[PET-OMat-S (machine-learned potential)] Cd6Sn2S4TeSe3 in Fmm2: highest zone-centre vibration of the computed cell = 201.9 cm⁻¹, energy of mixing from Cd3SnS2Se2 and Cd3SnS2Te2 in the Pmm2 structure = 2.398 meV/atom
[rev-vdW-DF2] Hf2PtSe4TeS in Cm: highest zone-centre vibration of the computed cell = 310.3 cm⁻¹
[GGA-PBEsol] NaAg2PS4 in I-42m: highest zone-centre vibration of the computed cell = 510.8 cm⁻¹, hole mass (harmonic mean over directions) = 0.678 m_e
[PET-OMat-S (machine-learned potential)] Na4C4PN3 in Fmm2: highest zone-centre vibration of the computed cell = 2102 cm⁻¹
[MACE-MPA-0 (machine-learned potential)] CaMgY2O8 in Cm: highest zone-centre vibration of the computed cell = 999.3 cm⁻¹, energy of mixing from CaYO4 and MgYO4 in the Cm structure = -9.608 meV/atom
[PET-OMat-S+D3(BJ) (machine-learned potential)] Na3LiC4N4 in Pm (remark: doubtful: it relaxed to a cell whose proportions differ from the given one's by over 8%): highest zone-centre vibration of the computed cell = 2138 cm⁻¹, energy of mixing from LiCN and NaCN in the Pnma structure = 8.011 meV/atom
[MACE-MPA-0+D3(BJ) (machine-learned potential)] Be2HgZnTe2Se2 in Cm: highest zone-centre vibration of the computed cell = 505.9 cm⁻¹, energy of mixing from Be2HgZnTe4 and Be2HgZnSe4 in the P3m1 structure = 26.60 meV/atom
[MACE-MPA-0 (machine-learned potential)] CoInAgCu2 in Cmcm: highest zone-centre vibration of the computed cell = 209.5 cm⁻¹
[PET-OMat-S (machine-learned potential)] Rb2CuAuIBr5 in Fmm2: highest zone-centre vibration of the computed cell = 293.1 cm⁻¹
[HSE] VCr5Pd2 in P-4m2: highest zone-centre vibration of the computed cell = 293.8 cm⁻¹
[SevenNet-l3i5 (machine-learned potential)] SrPbZnReO6 in I-4: highest zone-centre vibration of the computed cell = 753.1 cm⁻¹, energy of mixing from Sr2ZnReO6 and Pb2ZnReO6 in the I4/m structure = 3.614 meV/atom
[PET-OMAD-S (machine-learned potential)] BeHg4Se3TeS in C2: highest zone-centre vibration of the computed cell = 475.9 cm⁻¹, energy of mixing from BeHg4Se3Te2 and BeHg4Se3S2 in the Imm2 structure = -0.257 meV/atom
[SevenNet-0 (machine-learned potential)] U4PdPt3Au16 in P-43m: highest zone-centre vibration of the computed cell = 228.2 cm⁻¹
[MACE-MPA-0 (machine-learned potential)] Pb2Sn4TeSSe4 in Cmmm: highest zone-centre vibration of the computed cell = 143.7 cm⁻¹
[PET-OMat-S (machine-learned potential)] Ti6Cu4In5Pb in Amm2: highest zone-centre vibration of the computed cell = 234.1 cm⁻¹
[PET-OMAD-S (machine-learned potential)] Mg2Zn2SnHg3Te8 in C2: highest zone-centre vibration of the computed cell = 242.0 cm⁻¹, energy of mixing from MgZnHg2Te4 and MgZnSn2Te4 in the I-42m structure = 4.080 meV/atom
[MACE-MPA-0 (machine-learned potential)] Sr2CaAsPO8 in R3m: highest zone-centre vibration of the computed cell = 1019 cm⁻¹
[PET-OMat-S (machine-learned potential)] NiPt3TiSi3 in Cmm2: highest zone-centre vibration of the computed cell = 330.0 cm⁻¹
[MACE-MPA-0 (machine-learned potential)] La9CoNi2Bi3 in P-3m1: highest zone-centre vibration of the computed cell = 153.6 cm⁻¹
[vdW-DF3-opt1] GeScBiTe4 in I-4m2: highest zone-centre vibration of the computed cell = 215.4 cm⁻¹
[SevenNet-l3i5+D3(BJ) (machine-learned potential)] SrCaMg4O6 in C2: highest zone-centre vibration of the computed cell = 567.4 cm⁻¹, energy of mixing from SrCa5O6 and SrMg5O6 in the C2/m structure = 39.17 meV/atom
[MACE-MPA-0+D3(BJ) (machine-learned potential)] CaMgTeSO8 in P3m1: highest zone-centre vibration of the computed cell = 1109 cm⁻¹
[SevenNet-0 (machine-learned potential)] Hf3Ga3AlTl5 in F222: highest zone-centre vibration of the computed cell = 234.0 cm⁻¹, energy of mixing from HfGaAl2 and HfGaTl2 in the I4/mmm structure = 30.41 meV/atom
[PET-OMat-S (machine-learned potential)] SrCaAu3Ag in C2: highest zone-centre vibration of the computed cell = 172.1 cm⁻¹